DFT results

| Formula | Functional | Height of Ta above the clean surface's top atoms [Å] | Displacement of Ta from the lattice site [Å] | Distance from Ta to the nearest Al [Å] | Bader charge of Ta [e] | Largest displacement of a host atom [Å] |
|---|---|---|---|---|---|---|
| Ta in place of one Sc atom 2.6 Å below the Al/Sc-terminated Al3Sc(111) surface | rev-vdW-DF2 | -2.72 | 0.13 | 2.77 | -0.62 | 0.09 |